DFT results

LAK run on smithsonite (ZnCO3) (space group R-3c), Sb substituting for Zn, 1 in 8 finished: net spin magnetisation per cell = 1 Bohr magnetons, highest spin magnetic moment among all atomic sites = 0.361 Bohr magnetons
DFT-PBEsol run on Ag₂PdSn (space group #156), (112̄0)-oriented surface, 7.7 Å film finished: specific surface energy = 0.80 J/m²
DFT-PBE run on Sc₂InAlN₄ (space group #12), (010)-oriented surface, 4.8 Å film finished: calculated lowest direct bandgap = 0.276 eV
PET-OMat-S (machine-learned potential) run on KFe₂As₂ (space group #139) finished: V/N = 20.0 Å³ per atom
PBE+D3(BJ) run on TaNbSSe₃ (space group #156), Lu-on-Ta substitution, 1 in 4 finished: density of electronic states g(E) within roughly 0.4 eV on either side of the Fermi level = 0.563 states/eV per atom
DFT-PBE run on Al2PSb (space group P3m1) finished: V/N = 25.2 Å³ per atom
HSEsol run on zinc telluride (space group #216) finished: calculated lowest direct bandgap = 1.856 eV; vs expt.: band gap = 2.28 eV (298 K)
r2SCANh run on Mg2CdZnO4 (space group P4mm), Cu substituting for Zn, 1 in 4 finished: calculated energy of the lowest unoccupied state relative to the highest occupied state = 1.536 eV, net spin magnetisation per cell = 1 Bohr magnetons, highest spin magnetic moment among all atomic sites = 0.659 Bohr magnetons
DFT-PBE run on PbSiC₂ (space group #160), (112̄0)-oriented surface, 8.5 Å film finished: E_vac − EF = 4.45 eV
r2SCAN+SOC run on ordered TaAs₀.₅P₀.₅ (space group #187), (112̄0)-oriented surface, 8.3 Å film finished: density of electronic states g(E) within roughly 0.2 eV on either side of the Fermi level = 0.378 states/eV per atom
HSEsol run on sodium yttrium tetrafluoride, (11-20) film, about 8 Å thick ({110} on the underlying cubic axes), with Tl for the outermost Y finished: valence band maximum below the vacuum level = 9.21 eV
DFT-PBEsol run on Sn2Si2CGe3 (space group R3m) finished: density of electronic states g(E) within roughly 0.4 eV on either side of the Fermi level = 0.111 states/eV per atom